HSE06 hybrid DFT gives Ca2Pt [Fm-3m] a computed band gap of 0.00 eV.